Calculations on the reaction Ta-O + HBr → Ta-Br + H-O of one molecule with one Ta-O bond in non-crystalline Ta2O5 (at one 1.9 Å bond picked for a low transition state and for a low product, with the attacked Ta bonded to 5 O, and the leaving O to 2 Ta at an angle of 147° to the bond) with PBE0-D3(BJ) on r²SCAN+rVV10 geometries (remark: a learned potential made the glass) yield a computed gap of the cell at Γ (before the molecule comes) of 5.48 eV and a computed gap of the cell at Γ (with the molecule beside it, before it reacts) of 5.37 eV. With HISS, we obtain for a pair made of a C-on-Si substitution and a N vacancy in beta-Si3N4 (on the N site with 3 Si neighbours at a mean 1.74 Å, net spin 1 μB at charge 0 and 0 μB at charge -1, in a metastable form at charge 0) (remark: such values missed their lab check) a relaxation energy (charge 0, from the geometry of charge -1) of 1.23 eV, a Huang Rhys factor (charge 0, from the geometry of charge -1) of 16, an effective phonon energy (charge 0, along the 0/-1 configuration coordinate) of 70 meV, a relaxation energy (charge -1, from the geometry of charge 0) of 1.07 eV, a Huang Rhys factor (charge -1, from the geometry of charge 0) of 13 and an effective phonon energy (charge -1, along the 0/-1 configuration coordinate) of 77 meV. Calculations on gaseous AuO (name: gold monoxide) with binary-encounter-Bethe (BEB) theory on Hartree-Fock orbitals with an ωB97M-V threshold (remark: not checked against measurements) yield an electron-impact ionization rate coefficient (Maxwellian electrons, kT = 2 eV) of 1.6e-16 m³/s. Calculations on a pair made of a F-on-O substitution and a Ga-on-Sn substitution in rutile SnO2 (charge +1, spin 1/2, about Cs symmetry, nucleus: Sn with 6 O at 2.01 to 2.20 Å, 2.2 Å from the atom with the most spin) with r²SCAN on HSE06 geometries yield a net spin on the atom (in its Voronoi cell) of -0.007 electrons. Calculations on a C atom (in CHO2; bonded to H and 2 O) of reacted HCOOH (split into CHO2 (on Hf) and H (on O)) on hydroxylated monoclinic HfO2(001) surface (7.6 bridging OH/nm²) (coverage 0.95 per nm²) with HSE06 ΔSCF on r²SCAN+rVV10 geometries (remark: its lab check passed, but had no case like this; other products may be lower; less sure, as electrons probably drifted into a level that the hole pulls down) yield a core-level C 1s binding energy (from the vacuum level of the adsorbate-free surface, calibrated to one measured line) of 293.93 eV. With rev-vdW-DF2//r²SCAN+rVV10, we obtain for the etch step (*O)3Si(OH) + HF(g) → (*O)2SiF(OH) + *OH (HF breaking the Si-O back bond, with a neighbouring group of the surface as the proton's relay) on amorphous SiO2 with 1.4 free OH per nm² (at the Si that starts bonded to O at 1.62, O at 1.64, O at 1.64 and O at 1.66 Å, whose 1.64 Å bond breaks, 1.45 nm² cell) (remark: not checked against measurements; one patch of a glass that a learned potential made; one site of one small amorphous model; the surface is metastable, as it has a lower form) an adsorption energy before reaction (negative if bound) of -0.59 eV and a reaction energy (from the separated reactants to the product, at the best site found) of -1.98 eV. Calculations on N on O's site next to S on O's site in wurtzite ZnO (P63mc) (charge 0, spin 1/2, about Cs symmetry, nucleus: Zn with 1 N at 1.97 Å and 3 O at 2.00 Å, 1.97 Å from the atom with the most spin) with HSE06 hybrid DFT (remark: the isotropic part lacks core polarization) yield a principal ⁶⁷Zn hyperfine value (smallest in size) of -10.1 MHz, a principal ⁶⁷Zn hyperfine value (middle in size) of -17.5 MHz and a principal ⁶⁷Zn hyperfine value (largest in size) of -18.6 MHz. With binary-encounter-Bethe (BEB) theory on G0W0 levels//ωB97X-D3(BJ), we obtain for gaseous SiO(OH) (name: hydroxooxosilicon) (remark: not checked against measurements) a total electron-impact ionization cross section at 100 eV of 6.44 Å², a total electron-impact ionization cross section at 200 eV of 5.34 Å², a total electron-impact ionization cross section at 500 eV of 3.25 Å² and a total electron-impact ionization cross section at 1000 eV of 1.99 Å². Calculations on the elementary step HCOOH* → HCO* + OH* over Rh(211) at a (Cp) precoverage of 1.7 per nm² (1.78 nm² cell) with RPBE//rev-vdW-DF2 (remark: the search may have missed a lower arrangement of the layer; any barrier to entering the layer is left out) yield an energy of the transition state relative to the gas-phase reactant of 0.55 eV. With r²SCAN+rVV10, we obtain for single-layer HfSe2 stacked on polar single-layer In2Te3 with the α-In2Se3 structure (2×2 on √3×√3 cells, rotated by 30°, the polar layer strained to fit, the polar layer's dipole towards HfSe2, which lies on its fourfold side) (remark: not checked against measurements; rough, as the gap is nearly or fully closed) a valence band maximum relative to the vacuum above (at 0.43 of the way from Γ to K in the supercell's folded zone) of -5.003 eV, a share of the valence band maximum on layer 1 from the bottom of 100 %, a share of the valence band maximum on layer 2 from the bottom of 0.00 %, a conduction band minimum relative to the vacuum above (at Γ in the supercell's folded zone) of -4.987 eV, a share of the conduction band minimum on layer 1 from the bottom of 0.00 % and a share of the conduction band minimum on layer 2 from the bottom of 100 %. With HSE06-D3(BJ)//r²SCAN+rVV10 with a CCSD(T) cluster correction, we obtain for the etch step (*Si)SiF3 + Cl(g) → *Si• + SiClF3(g) (Cl• breaking the last Si-Si back bond; once the site has reacted with 2 F2) on Si(111):F with one F per top Si (1.15 nm² cell) (remark: this method missed its lab check on barriers; an adsorbed atom starts beneath the surface; its electronic state is in doubt; semilocal DFT tends to lower or remove radicals' barriers; without the halogen atom's spin-orbit coupling) a transition-state energy (relative to the separated reactants) of 0.37 eV. With harmonic transition-state theory on rev-vdW-DF2, we obtain for the reaction MoCp(CO)2(NO)* → Mo(CO)2(NO)* + (Cp)* on Mo(110) precovered with 4.6 NH per nm² (1.75 nm² cell) (remark: this method missed its lab check on clean surfaces' barriers; the barrier may be far too high, as the path may not begin at the reactant's lowest pose; DFT didn't follow the whole path; may be too fast, as any rise to the separated fragments isn't counted) a log10 of the reaction probability per collision from the gas (300 °C, if the layer doesn't block it) of 0.0. Calculations on the gas-phase dissociative attachment of an electron to Co(OAc)3 (ionic fragment: rearranged Co(OAc)2⁻, neutral fragment: OAc) with r²SCAN-D4//ωB97X-D3(BJ) (remark: not checked against measurements) yield a thermochemical threshold energy at 0 K of 1.53 eV. With r²SCAN+rVV10, we obtain for the reaction O-H* + O-B(OH)2* → (O)2B(OH)* + H2O (condensation; following O-H* + BCl3 → O-BCl2* + HCl and then O-BCl2* + H2O → O-BCl(OH)* + HCl and then O-BCl(OH)* + H2O → O-B(OH)2* + HCl; the grafted B is bonded to one O of the surface) on hydroxylated α-Al2O3(0001) with 15.3 bridging OH per nm² (1.37 nm² cell) (remark: not checked against measurements; includes a rearrangement after desorption) a desorption energy of the gaseous product of -0.13 eV. With r2SCAN meta-GGA, we obtain for a Sn-on-Al substitution in Al2Pt (Fm-3m, #225) (rich limits set by the pure elements or spontaneous vacancies, ignoring other compounds) (remark: not checked against measurements) a solution energy (Pt-rich, Sn from bulk Sn) of -0.69 eV and a solution energy (Al-rich, Sn from bulk Sn) of 0.76 eV. Calculations on Al on Zn's site in MgZn7Se8 (F-43m) (an ordered alloy, on the 24g site with 4 Se neighbours at a mean 2.46 Å, in the growth that favours it most, with chemical potentials relative to the elements of -0.07 eV for Al and 0 eV for Zn) with r²SCAN with HSE06 band edges (remark: not checked against measurements) yield a formation energy with Fermi level at valence band top (charge +1) of -1.60 eV and a formation energy with Fermi level in mid gap of -0.35 eV. Calculations on ABC-type thermal ALD of RuSi (A = RuH2(PF3)4, B = SiCl4, C = H2) on the Ru/Si termination of CsCl-type RuSi(110) (doses: 10 Pa for 2 s then 100 Pa for 10 s then 100 Pa for 10 s, with 5 s purges) with a mean-field microkinetic model on r²SCAN+rVV10//rev-vdW-DF2 (worse than guessing on published processes) (remark: this model missed its lab check; growth from the precursor alone may be false; unlimited, CVD-like growth from an endless supply of gas, with solid RuP favoured; not yet steady) yield a net Ru growth per cycle (300 °C) of 1.5 atoms/nm². With transition-state theory with Eckart tunneling on r²SCAN-D4//ωB97X-D3(BJ), we obtain for the Cu(acac)2 + Al(C2H5)3 → Cu(C2H5)(acac) + Al(C2H5)2(acac) ligand-transfer reaction in the gas phase (acac: acetylacetonate) (remark: not checked against measurements; a far lower saddle may exist; overstated, as the saddle lies below the reactants) a log10 of the rate constant in cm³ molecule⁻¹ s⁻¹ (100 °C, high-pressure limit) of -14.7, a log10 of the rate constant in cm³ molecule⁻¹ s⁻¹ (200 °C, high-pressure limit) of -15.2, a log10 of the rate constant in cm³ molecule⁻¹ s⁻¹ (300 °C, high-pressure limit) of -15.4 and a log10 of the rate constant in cm³ molecule⁻¹ s⁻¹ (400 °C, high-pressure limit) of -15.5. With optB86b-vdW on r²SCAN geometries, we obtain for Mn migration by the vacancy mechanism in Ti2AlN (P63/mmc) (on Al's site, paired with a vacancy of Al) (remark: the same calculation in r2SCAN missed its lab check) an activation energy of diffusion at a fixed vacancy concentration of 0.79 eV. Calculations on an O atom (bonded to 3 In and 1 Ga; to 2 In and 1 Ga without the defect; 3.63 Å from the defect) at an O vacancy with one H 3.6 Å away (charge -1; as H on metal; the missing O was bonded to 2 In and 1 Ga; the metals nearest to the vacant site are Zn at 1.5 Å, In at 1.9 Å, Zn at 2.1 Å, Zn at 2.6 Å and Ga at 3.0 Å) in amorphous InGaZnO4 (cooled at 270 K/ps) with HSE06 on r²SCAN geometries (remark: such values missed their lab check; a learned potential made the glass; metals trap two of the electrons, and in HSE06 such forms are almost never as stable as charge +1; includes a lasting rearrangement of the glass) yield a quadrupole coupling C_Q of ¹⁷O of 4.43 MHz. With r²SCAN+rVV10, we obtain for the etch step O3(g) → O (on 1 Ti) + O2 (on 2 Ti) (O3 breaking its O-O bond) on (100)-oriented TiN with a clean surface (1.16 nm² cell) a O-O distance at the transition state (a bond that the reaction breaks) of 1.61 Å and a lower bound on the transition state's imaginary frequency of 461 cm-1. Calculations on the reaction CO2* → CO* + O* on Ir(111) precovered with 7.8 CO per nm² (1.03 nm² cell) with optB88-vdW//rev-vdW-DF2 (remark: not checked against measurements; the layer rearranges into a higher form than its reference, and a lower one may exist) yield a reaction energy (each species adsorbed separately) of 0.05 eV. With optB86b-vdW on r²SCAN geometries, we obtain for Be diffusion by exchange with a vacancy in Al3Ti (I4/mmm, #139) (on Al's site, paired with a vacancy of Al, rich limits set by the pure elements or spontaneous vacancies, ignoring other compounds) (remark: the same calculation in r2SCAN missed its lab check; diffusion in real samples may be far faster) an activation energy of diffusion with equilibrium vacancies (Ti-rich) of 2.87 eV and an activation energy of diffusion with equilibrium vacancies (Al-rich) of 3.40 eV. With rev-vdW-DF2//r²SCAN+rVV10, we obtain for the reaction Zn* + F* + Hacac(g) → Zn(acac)* + HF(g) at a top Zn atom (originally bonded to 5 F) on ZnF2(101) surface (1.32 nm² cell) (remark: not checked against measurements) a reaction energy of the ligand's uptake of -0.38 eV. Calculations on Al replacing Si near the interface of SiO2 on the polar Al0.25Ga0.75N surfaces (5.7 Å into the amorphous SiO2 from interface 2, the N face, (000-1), of Al0.25Ga0.75N against SiO2, at a site bonded to 4 O) with HISS (remark: one site in one model; includes a wider rearrangement of the stack; involves a charge at which the stack's own anions bond to each other; not converged with the cell's size; the same calculation in HSE06 missed its lab check) yield a transition level above valence band of Al0.25Ga0.75N (+2/0) of 1.02 eV. With TASK, we obtain for interstitial H near the Si(001)/Al2O3 interface (7.9 Å into the Si from interface 2, the lower (001) face of Si against Al2O3, bonded to 2 Si at charge +1, bonded to 1 Si at charge -1) (remark: one site in one model; a metastable level in HSE06; its depth differs with its charge; the same calculation in HSE06 missed its lab check) a transition level above valence band of Si (+1/0) of 0.66 eV. With PBEsol ΔSCF on r²SCAN geometries, we obtain for an added O atom (bonded to 4 Pt at 2.00 to 2.07 Å; 2.9 Å into the electrode from the electrode's outer plane) at interstitial O (2.9 Å into the electrode from the electrode's outer plane) in a stack of amorphous HfO2 between Pt(111) electrodes (remark: atoms' shifts narrowly missed their lab check; one small model of the interface; the stack has a lower, rebuilt form; includes a wider rearrangement of the stack) a core-level O 1s binding energy (from the Fermi level, calibrated to one measured line) of 531.34 eV. With PBEsol on r²SCAN geometries, we obtain for Re diffusion by exchange with a vacancy in MoC (P-6m2, #187) (on Mo's site, paired with a vacancy of Mo) (remark: the same calculation in r2SCAN missed its lab check; a structure wasn't relaxed in its final electronic state) an activation energy of diffusion at a fixed vacancy concentration of 3.42 eV. With PBEsol ΔSCF on r²SCAN+rVV10 geometries, we obtain for a Mo atom (bonded to 2 O and 2 Cl, and to 2 F of the surface) of intact adsorbed MoO2Cl2 on AlN(10-10), with one F on each top Al and one H on each top N (coverage 1.08 per nm²) (remark: its lab check passed, but had no case like this; its calibration, in a metal, may not carry over; functionals disagree widely; less sure for a transition metal in a compound) a core-level Mo 3d5/2 binding energy (from the vacuum level of the adsorbate-free surface, calibrated to one measured line) of 238.01 eV. With r2SCAN meta-GGA, we obtain for an O atom (bonded to 1 In and 3 Zn at 1.92 to 2.27 Å) in amorphous indium zinc oxide with an atomic In:Zn ratio of 1:1 (defect-free, quenched sample 6) (remark: such values missed their lab check; a learned potential made the glass) a quadrupole coupling C_Q of ¹⁷O of -3.02 MHz and a field-gradient asymmetry η of 0.56. With r²SCAN on r²SCAN+rVV10 geometries, we obtain for one triplet O2 molecule in non-crystalline Y2O3 (at one cell's bottleneck, in a ring of 4 Y and 4 O atoms, centred 1.74 Å from the nearest atom of the undisturbed glass, closest contact O to O 2.08 Å) (remark: not checked against measurements; a learned potential made the glass; the search can miss sites where the gas takes an electron or reacts; for the intact gas, which may also react with the glass; the gas is partly an ion, which semilocal DFT favours; some of the gas's spin passes to the glass; the barrier is only a lower bound for its path) a barrier to permeation (highest point of the easiest path through the glass, relative to the free gas) of 1.78 eV and a barrier to diffusion (highest point of the easiest path through the glass, relative to the lowest site) of 1.54 eV. Calculations on thermally activated ALD of CoSi2 on cobalt/silicon-terminated CoSi2(110) from the diazadiene complex [Co(iPr-dad)2], followed by SiHCl3 and finally H2 (doses: 10 Pa for 2 s then 100 Pa for 10 s then 100 Pa for 10 s, with 5 s purges, iPr-dad: 1,4-diisopropyl-1,4-diazabutadiene) with a mean-field microkinetic model on RPBE//rev-vdW-DF2 (worse than guessing on published processes) (remark: this model missed its lab check; the model has no sink for the precursor's carbon, so any that stays limits growth; some by-products' volatility is assumed; etching; that may be false, as this functional puts deposition too far uphill; etching may be this functional's error) yield a net Co growth per cycle (400 °C) of -0.20 atoms/nm² and a net Si growth per cycle (400 °C) of -0.39 atoms/nm².